- V8Au (space group I4/mmm), (110) surface, 6.3 Å film: HISS computed band gap 0.00 eV